Formula & Symmetry & Case & Method & Remark & Result & measured \\
\hline
Hf2ZrTi2N5 & Imm2 & - & PET-OMAD-S (machine-learned potential) & - & bulk modulus B0 248 GPa & - \\
Sc6BiSb & P-6m2 & - & PET-OMat-S (machine-learned potential) & - & formation energy from the elements -0.40 eV atom⁻¹ & - \\
ZrNb₅ & No. 10 & +0.75% uniaxial strain along [010] & PBE & - & calculated bandgap 0.00 eV & - \\
Cu₆CSe & No. 187 & - & PBEsol & - & formation energy from the elements 0.55 eV atom⁻¹ & - \\
BaAl₂TiO₆ & No. 155 & - & PBE & - & volume 11.1 Å3/atom & - \\
wurtzite gallium mononitride & No. 186 & - & AM05 & - & calculated bandgap 1.97 eV & band gap 3.4 eV (bulk) \\
SnSiC₂ & No. 156 & - & PET-OMat-S (machine-learned potential) & - & formation energy from the elements 0.41 eV atom⁻¹ & - \\
ScB₃N₄ & No. 8 & - & r2SCAN & - & mass density 3.219 g/cm3; mean nearest-neighbor separation 1.550 Å; cell parameter a 17.60 Å; cell parameter along the b axis 2.646 Å; cell parameter along the c axis 5.915 Å; conventional unit-cell parameter β 91.95 degrees & - \\
In₆PAs₄Sb & No. 6 & +2% biaxial strain in the (001) plane & PET-OMAD-S+D3(BJ) (machine-learned potential) & - & volume 28.6 Å3/atom & - \\
anatase-type zirconium(IV) oxide & - & - & rigid-ion Morse (force field) & - & elastic stiffness constant C44 32.17 GPa & - \\
θ-aluminum(III) oxide & No. 12 & +0.8% biaxial strain in the (001) plane & PBEsol & - & largest O–ligand distance in the first coordination shell 2.015 Å; strain component in the direction normal to (001) -0.421 % & - \\
B₅N₃P₂ & No. 160 & - & GFN1-xTB (tight binding) & without LO-TO splitting & ω_max(Γ) 1075 1/cm & - \\